Relaxed structures from a DFT study of these cases:
- an O vacancy with added F near the interface of amorphous ZrO2 on amorphous Al2O3
- an O vacancy near the interface of amorphous ZrO2 on amorphous Al2O3

They can include metastable forms and reference structures, such as a clean host or a free molecule. Learned potentials proposed many of the starting structures, and made any amorphous part.

A periodic cell (Al52FO157Zr40, charge +1), relaxed in HSE06:
250
Lattice="11 0 0 0 11 0 0 0 23.5601" pbc="T T T"
O 0.721 4.505 0.12
Zr 0.012 6.524 0.205
Zr 1.133 9.471 0.295
Zr 4.628 2.224 0.435
O 2.322 0.137 0.508
O 9.616 3.052 0.521
O 3.87 5.363 0.505
O 6.951 7.179 0.507
Zr 8.105 1.773 0.783
O 9.826 8.092 1.037
Zr 7.913 8.848 1.031
Zr 4.41 9.999 1.05
O 1.327 7.658 1.438
O 8.49 10.9 1.37
O 4.303 7.73 1.46
O 0.868 1.916 1.638
O 7.438 4.946 1.578
O 6.213 9.763 1.776
Zr 5.405 5.723 1.922
O 4.304 1.013 1.992
O 4.998 3.611 2.044
O 10.191 5.687 2.078
Zr 10.991 3.76 2.159
O 0.564 9.971 2.223
O 6.931 1.598 2.551
O 3.166 9.796 2.671
Zr 2.018 0.579 2.753
Zr 10.65 8.216 2.919
O 1.643 4.28 3.03
O 8.462 8.975 3.092
Zr 2.996 7.853 3.271
Zr 8.363 5.338 3.352
O 3.948 6.066 3.385
O 6.708 6.674 3.359
Zr 7.41 10.771 3.37
Zr 5.183 2.303 3.605
O 9.531 3.568 3.616
O 1.206 7.111 3.916
O 3.277 1.56 4.113
O 7.012 3.939 4.211
O 9.006 0.678 4.256
O 9.461 6.979 4.302
O 0.972 0.71 4.476
O 6.11 9.614 4.486
Zr 2.745 4.801 4.555
O 4.482 3.822 4.745
O 10.972 9.056 4.826
Zr 7.517 7.947 4.863
Zr 8.356 2.497 5.044
O 6.47 1.504 5.165
O 3.494 8.32 5.156
O 1.757 3.33 5.631
Zr 10.378 10.822 5.553
O 7.586 6.015 5.718
Zr 0.159 7.162 5.745
O 8.581 9.514 5.745
Zr 2.34 1.364 5.974
Zr 5.951 4.696 5.984
O 1.744 5.857 6.036
Zr 4.83 9.429 6.153
O 4.181 0.39 6.312
O 10.046 1.935 6.291
O 10.29 5.446 6.48
O 4.28 5.851 6.467
O 6.487 8.289 6.618
O 7.819 3.553 6.692
O 1.312 10.84 6.798
O 4.987 3.225 7.208
Zr 0.76 4.126 7.215
O 1.067 8.032 7.356
Zr 5.785 1.341 7.471
Zr 2.967 6.852 7.531
O 7.802 0.771 7.631
Zr 8.519 5.37 7.581
O 9.958 10.441 7.611
Zr 7.882 9.518 7.659
O 1.657 2.339 7.917
O 8.934 7.54 7.94
O 6.468 5.298 7.99
O 3.758 8.688 7.957
O 5.855 10.282 7.966
Zr 9.555 1.59 8.257
O 10.069 3.735 8.416
Zr 0.751 9.816 8.434
O 1.694 5.415 8.467
O 4.017 0.934 8.927
Zr 5.17 4.199 9.011
O 6.184 2.381 9.26
O 0.062 0.752 9.515
O 4.109 6.09 9.46
Zr 4.345 9.972 9.54
O 8.624 5.574 9.61
O 8.462 9.5 9.648
Zr 2.266 1.696 9.767
O 3.295 3.604 9.752
O 2.206 10.374 9.822
Zr 9.416 7.504 9.983
O 8.996 2.181 10.122
O 0.068 8.727 10.079
F 2.037 7.327 10.156
O 5.874 8.495 10.172
Zr 2.244 5.224 10.413
O 0.898 3.729 10.642
Zr 9.646 4.087 10.618
O 5.745 10.926 10.812
Zr 5.588 1.89 11.127
O 5.629 4.081 11.066
O 10.61 6.074 11.107
Zr 4.706 7.184 11.103
O 3.624 8.889 11.319
Zr 7.306 9.703 11.263
Zr 10.195 0.898 11.453
O 3.675 1.64 11.463
Zr 1.506 8.997 11.609
O 8.436 7.908 11.655
O 1.287 1.437 11.764
O 8.216 0.421 11.963
O 3.224 6.016 12.102
O 10.217 2.762 12.25
O 8.306 4.448 12.163
O 6.265 6.525 12.24
Al 6.597 4.77 12.307
O 10.955 10.131 12.313
Al 0.916 3.191 12.373
Al 2.732 1.237 12.928
O 6.449 2.158 12.942
Al 10.792 6.278 12.862
O 1.139 7.485 12.986
O 0.723 4.804 13.217
Al 7.593 7.372 13.176
O 6.96 9.115 13.213
O 2.13 10.457 13.376
Al 8.114 1.386 13.535
O 2.237 2.915 13.55
O 9.139 6.332 13.706
O 4.24 0.658 13.829
O 9.83 0.779 13.848
Al 2.767 6.613 13.774
O 6.661 4.633 14.068
O 3.573 8.206 14.124
Al 0.316 10.703 14.071
Al 8.448 4.583 14.17
Al 5.611 1.559 14.41
Al 3.589 10.025 14.442
O 8.666 2.848 14.465
O 4.404 5.88 14.596
O 7.022 0.502 14.718
Al 1.533 4.101 14.847
O 6.792 7.313 14.925
Al 6.853 9.735 14.866
O 0.869 1.207 15.065
Al 10.234 2.139 15.093
O 1.975 5.849 15.24
Al 4.922 7.546 15.171
Al 5.415 4.642 15.298
O 5.181 9.508 15.442
O 10.815 9.657 15.401
O 10.834 3.855 15.49
O 5.212 2.847 15.557
O 8.225 9.193 15.837
O 8.442 5.224 15.984
O 3.047 10.791 15.956
Al 8.212 7.322 16.098
Al 2.184 1.34 16.228
O 2.377 3.192 16.172
O 9.982 7.101 16.395
O 9.638 1.23 16.494
Al 9.326 10.431 16.547
Al 10.239 5.2 16.628
Al 0.057 8.473 16.693
O 4.333 7.348 16.827
Al 2.248 6.259 16.988
O 5.845 4.9 17.053
Al 4.333 10.315 17.18
Al 5.49 2.426 17.323
O 1.627 7.932 17.346
O 5.278 0.751 17.424
O 7.237 2.863 17.536
Al 7.63 4.675 17.513
O 0.703 5.529 17.561
Al 8.502 1.669 17.737
O 7.363 7.147 17.674
O 10.351 9.712 17.82
O 8.012 10.992 17.792
O 2.439 1.541 17.936
Al 2.51 3.386 17.965
Al 5.618 7.62 17.98
O 9.568 4.376 18.118
O 3.166 5.182 18.063
O 5.534 9.347 18.181
O 2.969 10.073 18.408
O 4.369 3.164 18.56
Al 4.867 4.977 18.611
Al 2.116 8.663 18.89
Al 6.884 10.239 18.873
O 1.141 3.56 19.139
Al 0.119 5.063 19.242
O 9.125 2.039 19.312
O 7.601 5.117 19.261
O 5.297 6.577 19.334
Al 2.642 0.515 19.446
Al 8.023 6.954 19.442
Al 10.668 10.377 19.434
O 9.75 6.831 19.674
O 7.67 8.847 19.658
O 0.823 0.635 19.753
Al 8.791 3.817 19.767
O 0.657 8.979 19.855
O 3.013 7.915 20.189
O 6.667 0.414 20.258
O 1.097 6.216 20.257
Al 0.948 2.319 20.384
O 5.297 4.418 20.417
O 2.706 2.012 20.464
Al 3.929 3.222 20.59
Al 10.996 7.551 20.64
O 9.414 10.762 20.582
Al 8.236 1.257 20.692
O 10.229 4.198 20.744
O 3.703 10.648 20.769
O 7.787 3.003 21.012
Al 2.675 6.311 21.046
Al 5.752 6.051 21.108
O 7.266 6.975 21.144
Al 5.244 0.288 21.438
O 2.955 4.539 21.378
Al 7.219 8.708 21.352
Al 3.947 8.907 21.351
O 5.018 2.218 21.601
O 5.638 9.374 21.646
Al 6.348 3.433 21.819
O 4.372 6.938 21.888
O 0.431 2.397 22.102
Al 9.463 10.606 22.337
O 0.081 8.061 22.351
O 8.421 1.007 22.474
O 6.415 5.045 22.514
Al 10.328 3.839 22.557
O 8.323 9.279 22.597
O 2.025 6.396 22.777
O 9.391 5.481 22.945
O 0.021 10.919 23.046
Al 2.503 4.549 23.148
O 3.154 8.887 23.052
O 5.08 0.333 23.227
Al 1.275 1.537 23.47
O 6.55 2.695 23.495
O 2.766 2.776 23.455
Al 7.719 5.682 23.504
Al 3.54 7.081 23.52

A periodic cell (Al52FO157Zr40, net moment 1 μB), relaxed in HSE06:
250
Lattice="11 0 0 0 11 0 0 0 23.5601" pbc="T T T"
O 0.71 4.507 0.098
Zr 0.006 6.537 0.19
Zr 1.116 9.482 0.303
Zr 4.608 2.222 0.44
O 2.326 0.15 0.477
O 9.595 3.063 0.495
O 3.844 5.369 0.504
O 7.024 7.219 0.482
Zr 8.089 1.786 0.794
O 9.927 8.145 1.043
Zr 4.424 9.99 1.048
Zr 7.991 8.853 1.062
O 1.399 7.63 1.426
O 8.504 10.925 1.37
O 4.324 7.728 1.457
O 0.832 1.904 1.6
O 7.428 4.959 1.579
O 6.237 9.772 1.751
Zr 5.366 5.731 1.948
O 4.316 1.024 1.991
O 4.981 3.623 2.039
Zr 10.962 3.746 2.128
O 10.196 5.688 2.061
O 0.584 10.014 2.167
O 6.939 1.629 2.58
O 3.17 9.826 2.643
Zr 2.003 0.577 2.723
O 1.644 4.2 2.967
Zr 10.833 8.136 2.953
O 8.43 8.991 3.115
Zr 2.948 7.886 3.269
Zr 8.358 5.35 3.351
O 3.924 6.053 3.375
O 6.701 6.677 3.366
Zr 7.388 10.768 3.354
Zr 5.16 2.349 3.622
O 9.508 3.559 3.596
O 1.247 6.831 3.983
O 3.278 1.554 4.11
O 6.991 3.953 4.217
O 8.971 0.654 4.296
O 9.466 6.964 4.309
O 0.958 0.704 4.456
Zr 2.645 4.865 4.494
O 6.115 9.644 4.508
O 4.426 3.874 4.743
O 0.073 9.02 4.843
Zr 7.533 7.953 4.86
Zr 8.344 2.494 5.043
O 6.43 1.555 5.213
O 3.47 8.366 5.156
Zr 10.392 10.784 5.542
O 1.716 3.336 5.603
O 7.578 6.019 5.733
Zr 0.176 7.108 5.74
O 8.631 9.466 5.768
Zr 2.324 1.38 5.942
Zr 5.922 4.716 5.984
O 1.776 5.81 6.149
Zr 4.815 9.431 6.16
O 4.168 0.398 6.333
O 10.05 1.918 6.287
O 10.289 5.407 6.481
O 4.331 5.921 6.543
O 6.491 8.308 6.62
O 7.823 3.548 6.694
O 1.315 10.848 6.793
O 4.97 3.239 7.208
Zr 0.782 4.12 7.23
Zr 5.788 1.35 7.441
O 1.072 8.015 7.377
O 7.808 0.759 7.612
Zr 8.517 5.358 7.577
Zr 2.968 6.845 7.596
O 9.974 10.434 7.619
Zr 7.886 9.515 7.659
O 1.69 2.343 7.915
O 6.481 5.287 8.011
O 8.928 7.529 7.959
O 3.746 8.706 7.981
O 5.853 10.297 7.981
Zr 9.561 1.577 8.241
O 10.08 3.714 8.429
Zr 0.774 9.798 8.413
O 1.671 5.412 8.535
O 4.028 0.948 8.966
Zr 5.166 4.204 9.005
O 6.188 2.389 9.245
O 0.078 0.763 9.514
O 4.104 6.087 9.485
Zr 4.351 9.983 9.545
O 8.639 5.561 9.614
O 8.468 9.498 9.65
Zr 2.261 1.692 9.773
O 3.297 3.6 9.784
O 2.208 10.369 9.83
Zr 9.427 7.496 9.979
O 8.994 2.164 10.119
O 0.075 8.727 10.08
F 2.055 7.329 10.186
O 5.875 8.495 10.18
Zr 2.236 5.208 10.449
Zr 9.651 4.067 10.603
O 0.894 3.703 10.653
O 5.754 10.926 10.833
Zr 5.565 1.891 11.1
O 5.632 4.08 11.063
O 10.629 6.063 11.104
Zr 4.699 7.191 11.114
O 3.63 8.899 11.342
Zr 7.312 9.697 11.26
Zr 10.197 0.885 11.438
O 3.662 1.631 11.479
Zr 1.508 9 11.603
O 8.441 7.9 11.654
O 1.276 1.421 11.784
O 8.23 0.405 11.967
O 3.233 6.016 12.127
O 8.311 4.447 12.164
O 6.266 6.524 12.242
O 10.203 2.745 12.254
Al 6.602 4.77 12.296
O 10.95 10.121 12.319
Al 0.902 3.173 12.382
Al 2.723 1.23 12.939
O 6.445 2.146 12.92
Al 10.795 6.275 12.857
O 1.14 7.482 12.992
O 0.719 4.796 13.215
Al 7.596 7.369 13.173
O 6.964 9.11 13.215
O 2.125 10.453 13.384
Al 8.115 1.385 13.522
O 2.231 2.91 13.555
O 9.143 6.331 13.704
O 4.231 0.66 13.845
Al 2.763 6.62 13.782
O 9.823 0.77 13.865
O 6.661 4.633 14.058
O 3.57 8.209 14.137
Al 0.31 10.7 14.071
Al 8.448 4.579 14.154
Al 5.611 1.565 14.396
Al 3.584 10.024 14.447
O 8.66 2.845 14.465
O 4.404 5.888 14.61
O 7.02 0.507 14.712
Al 1.53 4.097 14.846
O 6.792 7.31 14.926
Al 6.854 9.742 14.861
O 0.866 1.204 15.068
Al 10.227 2.134 15.094
O 1.971 5.846 15.24
Al 4.925 7.551 15.178
Al 5.421 4.65 15.292
O 5.185 9.511 15.443
O 10.814 9.656 15.405
O 5.212 2.858 15.541
O 10.83 3.851 15.486
O 8.224 9.197 15.833
O 8.437 5.226 15.976
O 3.035 10.778 15.961
Al 8.207 7.326 16.098
Al 2.184 1.334 16.228
O 2.374 3.188 16.172
O 9.977 7.101 16.393
O 9.637 1.232 16.502
Al 9.324 10.434 16.545
Al 10.231 5.198 16.619
Al 0.052 8.473 16.697
O 4.338 7.367 16.835
O 5.847 4.904 17.049
Al 2.236 6.255 16.988
Al 4.338 10.313 17.177
Al 5.484 2.434 17.307
O 1.624 7.929 17.346
O 5.262 0.763 17.389
O 7.231 2.861 17.524
Al 7.631 4.668 17.503
O 0.694 5.525 17.551
Al 8.493 1.669 17.738
O 7.362 7.165 17.676
O 10.344 9.712 17.82
O 8.007 10.99 17.793
O 2.442 1.539 17.934
Al 2.512 3.384 17.963
Al 5.62 7.634 17.989
O 9.557 4.371 18.103
O 3.165 5.184 18.056
O 5.545 9.362 18.189
O 2.975 10.07 18.406
O 4.371 3.17 18.551
Al 4.869 4.984 18.61
Al 2.12 8.662 18.888
Al 6.903 10.23 18.894
O 1.134 3.559 19.127
Al 0.113 5.066 19.235
O 7.595 5.119 19.247
O 9.112 2.051 19.31
O 5.295 6.584 19.334
Al 2.65 0.512 19.446
Al 8.022 6.955 19.441
Al 10.666 10.378 19.434
O 9.753 6.822 19.649
O 0.827 0.633 19.743
O 7.686 8.845 19.678
Al 8.782 3.827 19.764
O 0.655 8.978 19.842
O 1.106 6.221 20.228
O 3.017 7.921 20.188
O 6.667 0.424 20.252
Al 0.951 2.317 20.371
O 5.295 4.426 20.415
O 2.708 2.016 20.453
Al 3.93 3.227 20.591
Al 10.995 7.545 20.622
O 9.41 10.782 20.571
Al 8.23 1.271 20.696
O 10.221 4.219 20.728
O 3.707 10.649 20.765
O 7.784 3.02 21.016
Al 2.674 6.316 21.043
Al 5.744 6.057 21.117
O 7.265 6.967 21.137
Al 5.247 0.29 21.438
O 2.951 4.542 21.367
Al 7.231 8.697 21.38
Al 3.95 8.905 21.361
O 5.022 2.22 21.588
O 5.646 9.374 21.635
Al 6.344 3.439 21.831
O 4.365 6.941 21.894
O 0.419 2.408 22.077
O 0.064 8.048 22.321
Al 9.463 10.626 22.329
O 8.41 1.017 22.473
Al 10.321 3.852 22.541
O 6.408 5.054 22.52
O 8.347 9.287 22.599
O 2.012 6.398 22.757
O 9.385 5.489 22.932
O 0.032 10.938 23.002
Al 2.491 4.551 23.141
O 3.159 8.888 23.051
O 5.08 0.338 23.221
Al 1.257 1.525 23.442
O 2.754 2.779 23.436
O 6.532 2.698 23.499
Al 7.718 5.688 23.511
Al 3.512 7.09 23.537
